Simulation summary

hexagonal MgCo₆Ge₆ in P6/mmm, DFT-r2SCAN optimised crystal structure | r2SCAN + Boltzmann transport with a constant mean free path (remark: not checked against measurements) | transverse orbital magnetoresistance ratio averaged over three axes for field times mean free path of 100 T nm: 2.1 % | transverse orbital magnetoresistance ratio averaged over three axes for field times mean free path of 1000 T nm: 35 % | orbital Δρ∥/ρ0 averaged over three axes at Bℓ = 100 T·nm: 1.2 % | orbital Δρ∥/ρ0 averaged over three axes at Bℓ = 1000 T·nm: 17 %
tetragonal LuCoGa₅ in P4/mmm, DFT-r2SCAN optimised crystal structure | PBEsol + Boltzmann transport with a constant mean free path (remark: not checked against measurements) | transverse orbital magnetoresistance ratio averaged over three axes for field times mean free path of 100 T nm: 1.6 % | transverse orbital magnetoresistance ratio averaged over three axes for field times mean free path of 1000 T nm: 41 % | orbital Δρ∥/ρ0 averaged over three axes at Bℓ = 100 T·nm: 0.41 % | orbital Δρ∥/ρ0 averaged over three axes at Bℓ = 1000 T·nm: 9.1 %
monoclinic BaPt₂Ga₂ in P2₁/c, structure optimized with r2SCAN, axes chosen so that a > c > b | PBEsol + Boltzmann transport with a constant mean free path (remark: not checked against measurements) | transverse orbital magnetoresistance ratio averaged over three axes for field times mean free path of 100 T nm: 3.2 % | transverse orbital magnetoresistance ratio averaged over three axes for field times mean free path of 1000 T nm: 80 % | orbital Δρ∥/ρ0 averaged over three axes at Bℓ = 100 T·nm: 1.5 % | orbital Δρ∥/ρ0 averaged over three axes at Bℓ = 1000 T·nm: 28 %
hexagonal SnNb₃S₆ in P6₃/mcm, DFT-r2SCAN optimised crystal structure | r2SCAN + Boltzmann transport with a constant mean free path (remark: not checked against measurements) | transverse orbital magnetoresistance ratio averaged over three axes for field times mean free path of 100 T nm: 2.1 % | transverse orbital magnetoresistance ratio averaged over three axes for field times mean free path of 1000 T nm: 54 % | orbital Δρ∥/ρ0 averaged over three axes at Bℓ = 100 T·nm: 0.24 % | orbital Δρ∥/ρ0 averaged over three axes at Bℓ = 1000 T·nm: 1.3 %
NbRu in P4/mmm, r2SCAN structure | r2SCAN+SOC + Boltzmann transport with a constant mean free path (remark: not checked against measurements; the lattice has imaginary phonons at 295 K in one or more functionals) | transverse orbital magnetoresistance ratio averaged over three axes for field times mean free path of 100 T nm: 0.40 % | transverse orbital magnetoresistance ratio averaged over three axes for field times mean free path of 1000 T nm: 19 % | orbital Δρ∥/ρ0 averaged over three axes at Bℓ = 100 T·nm: 0.19 % | orbital Δρ∥/ρ0 averaged over three axes at Bℓ = 1000 T·nm: 7.3 %
TlSr2CaCu2O7 in P4/mmm, r2SCAN structure | LAK + Boltzmann transport with a constant mean free path (remark: not checked against measurements) | transverse orbital magnetoresistance ratio averaged over three axes for field times mean free path of 100 T nm: 0.80 % | transverse orbital magnetoresistance ratio averaged over three axes for field times mean free path of 1000 T nm: 37 % | orbital Δρ∥/ρ0 averaged over three axes at Bℓ = 100 T·nm: 0.27 % | orbital Δρ∥/ρ0 averaged over three axes at Bℓ = 1000 T·nm: 13 %
CaCdPb in P-62m, r2SCAN structure | r2SCAN + Boltzmann transport with a constant mean free path (remark: not checked against measurements) | transverse orbital magnetoresistance ratio averaged over three axes for field times mean free path of 100 T nm: 1.8 % | transverse orbital magnetoresistance ratio averaged over three axes for field times mean free path of 1000 T nm: 84 % | orbital Δρ∥/ρ0 averaged over three axes at Bℓ = 100 T·nm: 0.57 % | orbital Δρ∥/ρ0 averaged over three axes at Bℓ = 1000 T·nm: 13 %
Pt5TlP in P4/mmm, r2SCAN structure | LAK + Boltzmann transport with a constant mean free path (remark: not checked against measurements) | transverse orbital magnetoresistance ratio averaged over three axes for field times mean free path of 100 T nm: 1.1 % | transverse orbital magnetoresistance ratio averaged over three axes for field times mean free path of 1000 T nm: 41 % | orbital Δρ∥/ρ0 averaged over three axes at Bℓ = 100 T·nm: 0.36 % | orbital Δρ∥/ρ0 averaged over three axes at Bℓ = 1000 T·nm: 9.8 %